Computed values

At the r2SCAN on r2SCAN+rVV10 geometries level, a surface Cu atom (bonded to H and 7 Cu; level with the adsorbate-free surface's top heavy atom; one of 2 alike) beside the adsorbed product of the step H2 → H* + H* (H2 dissociates at a bond to H) on bare (110)-oriented copper surface (at a coverage of 0.93/nm²) (remark: the product may have lower forms) shows a Bader charge of Cu (ground state) of 0.11 e and a Bader charge of Cu (with the core hole, counting its charge) of 0.58 e.

According to HSE06 on r2SCAN geometries, a Zn atom (bonded to 4 O; 3.25 Å from the defect) at an O vacancy (charge 0; the missing O was bonded to 2 In and 1 Zn; nearest metals In at 1.6 Å, Zn at 1.6 Å, In at 2.1 Å, Zn at 2.9 Å and Zn at 3.2 Å) in indium zinc oxide (amorphous, 1 In per 2 Zn) (remark: such values missed their lab check; a learned potential made the glass) has a quadrupole coupling C_Q of ⁶⁷Zn of -21.8 MHz.

At the ωB97M-V/SMD//B3LYP-D4 level, the SiF3-N(SiH3)2 + HF reaction in water (Si–N bond breaking, silicon nitride cluster model) (4 additional explicit H₂O, etchant at 1 mol L⁻¹, associative reaction path) (remark: this method missed its lab check; rough, as its top isn't a saddle; ωB97M-V's Si-N barriers are far below those from measured etch rates) shows a Gibbs energy barrier at 25 °C (largest rise from the reactants or any minimum reached first) of 33.9 kJ/mol and a log10 of the Eyring rate per bond in s⁻¹ (25 °C, 1 mol/L of etchant) of 6.9.

According to detailed balance with unit sticking on optB88-vdW//rev-vdW-DF2, Al(iPr-amd)I2 adsorbed on Al/Cu-terminated θ-CuAl2(101) (iPr-amd: N,N'-diisopropylacetamidinate) (remark: the same calculation in rev-vdW-DF2 missed its lab check on binding energies; some starts fell apart, so it may be short-lived) has a log10 of the desorption rate constant in s⁻¹ (200 °C) of 5.3, a log10 of the desorption rate constant in s⁻¹ (300 °C) of 7.8 and a log10 of the desorption rate constant in s⁻¹ (400 °C) of 9.6.

According to r2SCAN, an O atom (bonded to 1 In and 2 Ga at 1.83 to 2.10 Å) in a-InGaZnO (In:Ga:Zn = 2:3:1) (defect-free, melt-quenched sample 4) (remark: such values missed their lab check; a learned potential made the glass) has a quadrupole coupling C_Q of ¹⁷O of 5.60 MHz and a field-gradient asymmetry η of 0.56.

According to RPBE, In/Al(111) (single adatom, B step, triangular microfacet) has an energy at the step's foot relative to the terrace of -0.354 eV.

According to r2SCAN+rVV10, the reaction BCl3 → BCl2* + Cl* (dissociative adsorption) on bare β-Si3N4(0001) (1.50 nm² surface cell) (remark: not checked against measurements) has an adsorption energy before reaction (negative if bound) of -1.79 eV and a reaction energy (from the separated reactants to the product) of -4.44 eV.

According to PBE0-D3(BJ)/SMD//B3LYP-D4, the aqueous cleavage of the Si-O bond of SiH(GeH3)2-OH (a cluster model of SiGe) by water (helped by H3PO4) (3 further explicit waters, etchant at 1 mol/L, associative path) (remark: this method missed its lab check; in ωB97M-V/SMD it lies below a neighboring minimum, so is no barrier from that side) has a Gibbs energy of the second transition state relative to the separated reactants (Si-O breaks and H transfer, 25 °C) of 61.4 kJ/mol.

According to r2SCAN-D4//ωB97X-D3(BJ), the gas-phase dissociative ionization e⁻ + Te(NH2)(OtBu) → Te(OtBu)⁺ + NH2 + 2 e⁻ (remark: not checked against measurements) has a thermochemical threshold energy at 0 K of 10.04 eV.

According to r2SCAN with half a core hole, an O atom (of a hydroxyl; neighbours Ga at 2.15 Å (which has 5 O), In at 2.16 Å (5 O), In at 2.35 Å (6 O); H at 0.979 Å; 0.98 Å from the defect) at interstitial H (charge +1; as a hydroxyl; nearest metals Ga at 2.5 Å, In at 2.6 Å, In at 2.9 Å, Ga at 3.1 Å and Ga at 3.2 Å) in indium gallium oxide (amorphous, 1 In per 1 Ga) (remark: such values missed their lab check; a learned potential made the glass) has a shift of the onset of the O K-edge absorption (relative to the same atom without the defect) of 2.22 eV and a shift of the centroid of the O K-edge absorption (relative to the same atom without the defect) of 1.09 eV.

According to r2SCAN+rVV10, the reaction O-WF5* + MeOH → O-WF4(OMe)* + HF (co-reactant's ligand exchange; following O-H* + WF6 → O-WF5* + HF; the grafted W is bonded to one O of the surface) on α-cristobalite SiO2(101) with 4.9 single silanols per nm² (1.63 nm² cell) (remark: this method missed its lab check on barriers) has an activation barrier (from the adsorbed state) of 0.85 eV, a transition-state energy (relative to the separated reactants) of 0.01 eV and a reverse barrier (from the adsorbed products) of 0.71 eV.

At the r2SCAN level, Mn substituting for Si at the Σ5 (310)[001] symmetric tilt grain boundary in fluorite CoSi2 (substituting for Si 0.2 Å from the boundary plane, one solute atom per 0.89 nm²) (remark: not checked against measurements) shows a segregation energy from a substitutional site in bulk CoSi2 (negative if bound) of -0.87 eV.

According to RPBE//rev-vdW-DF2, the reaction Al(CH3CH(CH2)CH3)(EtCp)* → Al(EtCp)* + CH3CH(CH2)CH3* on Al-terminated Ni2Al3(10-11) (remark: an adsorbate's ring lies on the surface, and has nearly left its metal) has an activation barrier from the adsorbed reactant of 0.58 eV.

According to ωB97M-V//ωB97X-D3(BJ), the reactant complex of the gas-phase protolysis Pt(OH)F5 + H2O → Pt(OH)2F4 + HF (triplet) (remark: not checked against measurements; strong spin-orbit coupling is left out) has an enthalpy at 298 K relative to the separated reactants of -64.4 kJ/mol.

According to LAK on r2SCAN geometries, InSb (F-43m) with Sn on 3.12% of the In sites (4.5×10²⁰ cm⁻³) (periodic array of neutral dopants, at the undoped r2SCAN+rVV10 lattice, no spin-orbit coupling) (remark: not checked against measurements) has a dopant scattering potential for electrons (rms matrix element times cell volume, between states 0.83 Å⁻¹ apart and 0.74 eV from the band edge) of 180 eV Å³.

At the LDA level, Pca2₁ Hf0.5Zr0.5O2 with 3.12% Ba on cation sites, compensated by vacancies on 1.56% of O sites ((001)-oriented film at -1% epitaxial strain, biaxial, one Zr16Hf15BaO63 special quasirandom structure, uniform switching through the Pbcm phase, oxygen ions passing through the cation planes) (remark: not checked against measurements) shows a switching barrier of 136.7 meV per formula unit, an energy of the reversed state relative to the start, with the dopants left in place of 0.4 meV per formula unit and a spontaneous polarization (half the charge switched along c) of 63.4 μC/cm².

At the harmonic transition-state theory on rev-vdW-DF2 level, the reaction C2H4* → 2 CH2* on Si-terminated PtSi(011) (axes b < a < c) precovered with 15.8 Si per nm² (1.58 nm² cell) (remark: this method missed its lab check on clean surfaces' barriers; the barrier may be too high, as the path starts above the reactants' lowest state; the surface itself rearranges; the search may have missed a lower arrangement of the layer) shows a log10 of the backward rate constant in s⁻¹ (300 °C, per site at unit coverages) of -6.7 and a log10 of the reaction probability per collision from the gas (300 °C) of -8.8.

According to RPBE//rev-vdW-DF2, the reaction Mo((CH3)3CN)2(N(CH3)2)2* → Mo((CH3)3CN)2(N(CH3)2)* + N(CH3)2* on Si-terminated tetragonal MoSi2(112) precovered with 3.6 I per nm² (1.65 nm² surface supercell) (remark: the clean surface was searched harder than the layer; no saddle was found on the path; it binds differently on the clean surface) has an energy of the proposed path's top less that on the clean surface, both relative to the gas of 2.20 eV.

According to r2SCAN molecular dynamics, one impact of a neutral 25 eV H atom on initially clean buckled-dimer Si(100)-p(2×2) with 10.2 Cl atoms added per nm² (polar angle 0°, aim 0.1 Å from highest Si, trajectory clearing Cl at 1.0 Å above the top by 1.85 Å and Si at the top by 0.10 Å, T_slab = 0 K, depth origin at the host's highest atom, positive downward) (remark: the pseudopotentials make the closest collision's repulsion too low; one trajectory, not a mean) has a kinetic energy of the projectile (at 5.5 fs) of 17.82 eV, a kinetic energy of the projectile (at 6.6 fs) of 21.11 eV, a kinetic energy of the projectile (at 7.5 fs) of 21.72 eV, a kinetic energy of the projectile (at 8.5 fs) of 21.99 eV and a kinetic energy of the projectile (at 9.5 fs) of 22.04 eV.

At the HSE06 ΔSCF on r2SCAN+rVV10 geometries level, a Ta atom (in C12H29N3Ta; bonded to 3 N, and to 2 O of the surface) of the adsorbed product of the step O-H* + Ta(NtBu)(NEt2)3 → O-Ta(NtBu)(NEt2)2* + HNEt2 on hydroxylated (0001) surface of hexagonal La2O3 with 10.0 OH groups per nm² (at a coverage of 0.83/nm²) (remark: not checked against measurements; one of several forms of this termination; the surface is metastable, as it has a lower form; the product may have lower forms; a little less sure, as it converged slowly; less sure for a transition metal in a compound) shows a core-level Ta 4f7/2 binding-energy shift (relative to Ta bonded to 4 N in gaseous Ta(NtBu)(NEt2)3) of -1.06 eV.

According to ωB97M-V/SMD//B3LYP-D4, the wet-etch step in which aqueous H2F3⁻ breaks the Si-O bond of the SiO2 cluster model Si(OH)2F-OSi(OH)3 (3 additional explicit H₂O, etchant at 1 mol L⁻¹, associative reaction path) (remark: this method missed its lab check) has a gas-phase electronic part of the Gibbs energy barrier at 25 °C of 27.6 kJ/mol, a continuum solvation part of the Gibbs energy barrier at 25 °C of -2.3 kJ/mol, a zero-point part of the Gibbs energy barrier at 25 °C of -0.8 kJ/mol and a thermal enthalpy part of the Gibbs energy barrier at 25 °C of 0.4 kJ/mol.

According to r2SCAN, Os on C's site in HfC (Fm-3m) (remark: not checked against measurements) has a solution energy (against bulk Os and diamond) of 7.97 eV.

At the PBEsol level, perovskite-phase RbNbO3 (stress-free, space group Amm2, pseudocubic axes a ≤ b ≤ c, single domain at 0 K and fixed strain) (remark: the same calculation in r2SCAN+rVV10 missed its lab check; the perovskite cell is probably only metastable; a very soft mode makes the permittivity uncertain along one axis; the soft mode is very sensitive to the pseudopotentials; the cell is polar, so this may be a frozen ferroelectric's response; one mode may be slightly unstable) shows a lowest principal static permittivity of 14.4, a middle principal static permittivity of 20.8 and a highest principal static permittivity of 1300.

At the HSE06 level, a Ge_2Si≡Ge• centre near the interface of SiO2 on relaxed Si0.25Ge0.75(001) (0.5 Å into the Si0.25Ge0.75 from interface 2, total charge 0, reaction: Ge• + HCl → Ge-Cl + H) (remark: one path at one site in one model; not checked against measurements) shows an energy of the initial state relative to the neutral dangling bond alone and HCl in the gas of 0.10 eV, an energy of the final state relative to the neutral dangling bond alone and HCl in the gas of 1.30 eV and a reaction energy from separated reactants to separated products of 1.20 eV.